hybrid DFT (HSE06) predicts that the (31-1) surface of C6H12CaMnO12 (C2/c) (ending in H (out of CH4O) over H, HO (out of HO2), half a plane of H2O2, O (out of HO2), CH3O (out of CH4O) and O, from the bulk band edges) has an electron affinity (EA) of 1.41 eV.
hybrid DFT (HSE06) gives the (10-10) face of Na3InCl6 (P-31c) (terminated by a half layer of Na, with 2 Cl beneath, from the bulk band edges) an electron affinity (EA) of 2.62 eV.
DFT (r2SCAN) predicts that cubic hafnium pyrovanadate (Pa-3) has a cohesive energy including spin-orbit coupling of 6.43 eV/atom.
r²SCAN with HSE06 band edges gives strontium cyanate (R3c) a p-type limit of EF − EV of 1.73 eV.
r²SCAN with HSE06 band edges gives an Ag vacancy (V_Ag) in silver thioarsenate (I-42m) (under growth conditions most conducive to the defect, on the 2a site at (0, 0, 0)) a defect formation energy with EF halfway between the VBM and CBM of 0.43 eV.
hybrid DFT (HSE06) predicts that the (10-1) face of Bi3AsSe3 (P21/m) (terminated by a half layer of Bi, with Se, a half layer of As, a half layer of Bi and Bi beneath, from the bulk band edges) has an electron affinity (EA) of 3.71 eV.
hybrid DFT (HSE06) gives Tm on Cd's site in Cd2GeSiAs4 (I-4) (site 2c at 0 0.5 0.25) (remark: 4f levels left out) a (0/+1) charge transition level above the VBM of 1.01 eV and a (0/+1) charge transition level below the CBM of 0.00 eV.
hybrid DFT (HSE06) predicts that a substitutional P impurity at the N site (P_N) in C15H15NSe2 (P-1) has a (−1/0) charge transition level above the VBM of 3.75 eV and a (−1/0) charge transition level below the CBM of 0.05 eV.
CCSD(T) embedded in RPA+ predicts that Br migration by the interstitial mechanism in BAs (zinc-blende, charge -1) (remark: The region's orbitals weren't clearly set apart from the rest in both structures, so the two regions may not be alike; The program warned of embedding_orbital_count_uncertain; this method missed its lab check) has an E_mig for diffusion in three dimensions of 1.11 eV.
r²SCAN with HSE06 band edges predicts that a substitutional Sb impurity at the Te site (Sb_Te) in ScAlTeO6 (P-31c) (in the growth environment that most promotes this defect) (remark: further charges may be stable) has a formation energy at the VBM for charge state 0 of 1.77 eV and a formation energy at the VBM for charge state -1 of 3.10 eV.
DFT (r2SCAN) gives the (211) surface of HfZrO4 (I41md) (ending in O over Zr, O, O and Zr, from the bulk band edges) an ionization potential (IP) of 6.82 eV.
DFT (r2SCAN) gives the (201) face of La2MgCu2 (P4/mbm) (Cu-terminated, with La beneath) a perpendicular relaxation of the outermost copper atoms away from the slab's central plane of -0.30 Å.
r²SCAN+rVV10 gives a random solid solution of MoxW1−xSe2 (x = 0.629) (R3m) a mixing enthalpy of -1.2 meV/atom, an interaction parameter Ω of -0.015 eV per shared site, a theoretical density of 7.68 g cm⁻³ and an excess volume relative to Vegard's law of -0.1 %.
r²SCAN+rVV10 with HSE06 band edges gives a H interstitial defect (H_i) in La3Cu3Bi4 (I-43d) (in the growth environment that most promotes this defect) (remark: further charges may be stable) a defect formation energy with EF halfway between the VBM and CBM of 1.29 eV.
DFT (r2SCAN) predicts that Sc4Pd3Zn (P4/mmm) has a formation enthalpy of -0.79 eV/atom.
DFT (r2SCAN) predicts that the (01-12) face of LiRhF6 (R-3) (F-terminated, with 2 F beneath) has a perpendicular relaxation of the outermost fluorine atoms away from the slab's central plane of 0.04 Å.
DFT (r2SCAN) predicts that the (10-10) surface of NdAuSn (P63mc) (ending in half a plane of Nd over AuSn) has a mean tensile surface stress (τ11 + τ22)/2 of -0.2 N/m.
DFT (r2SCAN) predicts that the (0001) face of C40 niobium disilicide (P6222) (NbSi2-terminated, with NbSi2 beneath) has a surface formation energy of 2.39 J m-2.
DFT (r2SCAN) gives the (110) face of Nb2CrB2 (P4/mbm) (Nb-terminated, with 2 Cr beneath and, on the other side, B-terminated, with Nb2B2 beneath) an average surface energy of 3.50 J m-2 and an average isotropic surface stress (positive = tensile) of 2.2 N/m.
r²SCAN+rVV10 with HSE06 band edges predicts that a Ca vacancy (V_Ca) in CaAcAgTe3 (P21/m) has a no. of unpaired electrons for defect charge -1 of 1 and a no. of unpaired electrons for defect charge -2 of 0.00.
r²SCAN with HSE06 band edges gives Si on Mg's site in Cu2MgSiS4 (Pmn21) (in the growth that favours it most) (remark: further charges may be stable) a defect formation energy with EF halfway between the VBM and CBM of 2.56 eV.
r²SCAN with HSE06 band edges gives Ce on In's site in InGa3N4 (P-43m) (remark: further charges may be stable) a 0–0 transition energy for hole capture starting from charge state 0 of 1.54 eV, a lattice relaxation energy for hole capture by the 0 charge state of 0.33 eV, a mean phonon energy ħω for hole capture at q = 0 of 74 meV, a lower bound on the Huang–Rhys factor S for hole capture in charge state 0 of 4.5, a classical hole capture barrier (q = 0) of 1.08 eV and an emission peak energy for radiative hole capture in charge state 0 of 1.20 eV.
r²SCAN+rVV10 gives the (110) surface of Cu2CdSnTeSe3 (Cm) (ending in half a plane of Te over Cu) an electron work function of 5.37 eV.
hybrid DFT (HSE06) gives a pair made of a substitutional N impurity at the O site and a substitutional F impurity at the O site (N_O–F_O) in rhombohedral perovskite lanthanum aluminate (remark: the host may rearrange around F_O–N_O(+2)) a net magnetic moment of the defect with charge +2 of 0 Bohr magnetons.
DFT (r2SCAN) gives the (011) surface of parakeldyshite (Na2ZrSi2O7) (P-1) (ending in Na over O) a surface formation energy of 1.40 J m-2.
PBE0 gives a pair made of a substitutional Si impurity at the Al site and a substitutional Mg impurity at the Al site (Si_Al–Mg_Al) in wurtzite aluminum nitride (P63mc) a (0/+1) charge transition level above the VBM of 0.59 eV.
r²SCAN with HSE06 band edges predicts that Zn on the vanadium site (Zn_V) in Zn4V2O9 (P21) (under growth conditions most conducive to the defect, on the 2a site at (0.14, 0.17, 0.0)) has a defect formation energy with EF halfway between the VBM and CBM of 3.42 eV.
DFT (r2SCAN) gives the (100) face of La2ZnAl (P4/mmm) (terminated by a half layer of ZnAl, with 2 La beneath) a perpendicular relaxation of the outermost zinc atoms away from the slab's central plane of -0.08 Å and a perpendicular relaxation of the outermost aluminum atoms away from the slab's central plane of -0.43 Å.
hybrid DFT (HSE06) predicts that a random solid solution of Zn2MoO4(Se0.2Te0.8O3) (P21) has a bandgap to the lowest conduction state at the zone-edge wave vector (0, 0.5, 0.5) of 4.96 eV.
r²SCAN+rVV10 gives the (110) surface of La3InTe6 (Cmc21) (ending in Te over La, Te, Te, La, Te, In and LaTe) an energy of occupied surface states above the valence band maximum of 0.46 eV and a mean tensile surface stress (τ11 + τ22)/2 of 0.2 N/m.
hybrid DFT (HSE06) predicts that a pair made of a substitutional Si dopant and a substitutional P dopant (Si_C–P_C) in cubic diamond (carbon) has a pair binding energy (energy released on pairing) for Fermi level at the valence band maximum of -1.85 eV, a pair binding energy (energy released on pairing) for Fermi level in the middle of the gap of -1.85 eV and a pair binding energy (energy released on pairing) for neutral pair from neutral constituents of -1.74 eV.
r²SCAN+rVV10 predicts that the (211) face of La4As3 (I-43d) (La-terminated, with La and As beneath) has an electron work function of 2.49 eV.